{"compound": "Mo2CrTaN4 (molybdenum chromium tantalum nitride)", "space_group": "No. 164", "method": "HSE12s", "calculated VBM–CBM gap [eV]": 0.00}
{"compound": "V3WSi2C6", "space_group": "P3m1", "system": "P3m1 order with 8% unlike pairs", "method": "r2SCAN", "spin polarization near the Fermi level [%]": 13.10, "maximum atom-resolved spin moment [Bohr magnetons]": 0.495}
{"compound": "As4Te5", "space_group": "P21/m", "system": "at 1 GPa", "method": "B3LYP", "calculated smallest direct gap [eV]": 1.749}
{"compound": "ordered Hf0.2Zr0.8N", "space_group": "No. 139", "method": "PBEsol", "calculated VBM–CBM gap [eV]": 0.00}
{"compound": "intermetallic La2Pt2In", "space_group": "No. 127", "method": "r2SCAN", "remark": "doubtful", "electronic density of states near the Fermi level (within about 0.2 eV) [states/eV per atom]": 0.527}
{"compound": "K2Ga2As3 (potassium gallium arsenide)", "space_group": "No. 14", "system": "+2.25% uniaxial strain parallel to [100]", "method": "r2SCAN", "calculated smallest direct gap [eV]": 1.516}
{"compound": "MnRbCsCl4Br2", "space_group": "No. 119", "method": "r2SCAN", "net spin moment [μB per atom]": 0.33}
{"compound": "Rh5GaAs (rhodium gallium arsenide)", "space_group": "No. 123", "method": "WC", "electronic density of states near the Fermi level (within about 0.2 eV) [states/eV per atom]": 0.845}
{"compound": "PbSn2HgTe4", "space_group": "Imma", "system": "Imma order with 62% unlike pairs", "method": "LDA", "calculated VBM–CBM gap [eV]": 0.00}
{"compound": "CaAg2Se4 (calcium silver selenide)", "space_group": "No. 88", "system": "at p = 2 GPa", "method": "PET-MAD-S 1.6 (machine-learned potential)", "remark": "doubtful: it relaxed to a cell whose proportions differ from the given one's by over 8%", "mean atomic volume [Å³ per atom]": 24.2}
{"compound": "VW2S5Te", "space_group": "No. 156", "method": "PET-OMat-S (machine-learned potential)", "remark": "doubtful: it includes the strain energy of another functional's geometry", "ΔHf [eV per atom]": -0.67}
{"compound": "CrIr2Sn", "space_group": "Fm-3m", "method": "optB86b-vdW", "net spin moment [μB per atom]": 1.00}
{"compound": "SrCaMgH6 (strontium calcium magnesium hydride)", "space_group": "No. 156", "method": "HSEsol", "mean atomic volume [Å³ per atom]": 10.9}
{"compound": "NaLiZnO2 (sodium lithium zinc oxide)", "space_group": "No. 156", "system": "-1.2% uniaxial strain parallel to [0001]", "method": "MACE-MPA-0 (machine-learned potential)", "energy difference ΔE with respect to the unstrained lattice [meV atom⁻¹]": 0.542, "longitudinal stress in uniaxial tension (+) or compression (−) [GPa]": -1.284}
{"compound": "Ga2Te3 (gallium telluride)", "space_group": "No. 109", "method": "PBEsol", "theoretical density [g/cm3]": 5.040, "mean nearest-neighbour (NN) spacing [Å]": 2.599, "cell length a [Å]": 7.654, "length of lattice vector c [Å]": 11.75, "average nearest-neighbor distance at the 4-coordinate Ga site [Å]": 2.638, "experiment": "Ga2Te3 (sphalerite, F-43m): density 5.75 g/cm³"}
{"compound": "layered NiLiO2", "space_group": "No. 166", "system": "at p = 4 GPa", "method": "PBEsol", "mean atomic volume [Å³ per atom]": 8.0}
{"compound": "Sc2Rb2P2S", "space_group": "No. 139", "method": "LDA", "remark": "doubtful: it includes the strain energy of another functional's geometry", "ΔHf [eV per atom]": -1.05}
{"compound": "CaTiCl5 (calcium titanium chloride)", "space_group": "No. 15", "method": "PBEsol", "mean atomic volume [Å³ per atom]": 26.0}
{"compound": "tetragonal InAgS2", "method": "LDA", "calculated VBM–CBM gap [eV]": 0.23, "experiment": "band gap 1.91 eV (chalcopyrite, 300 K, direct, photoconductivity)"}
{"compound": "Hf2Te3OCl4", "space_group": "No. 8", "method": "HSEsol", "calculated smallest direct gap [eV]": 1.919}
{"compound": "intermetallic Ta4V5", "space_group": "No. 164", "method": "SevenNet-0 (machine-learned potential)", "remark": "without LO-TO splitting", "highest optical phonon frequency at Γ [cm-1]": 199}
{"compound": "ZnAl2HfN4 (zinc aluminum hafnium nitride)", "space_group": "No. 121", "method": "PBEsol", "me* [m_0]": 0.50}
{"compound": "CaAg6Sb2 (calcium silver antimonide)", "space_group": "No. 123", "method": "HSE06", "calculated VBM–CBM gap [eV]": 0.00}
{"compound": "PbBeZn2Te4 (lead beryllium zinc telluride)", "space_group": "No. 156", "method": "PET-OMat-S+D3(BJ) (machine-learned potential)", "ΔHf [eV per atom]": -0.24}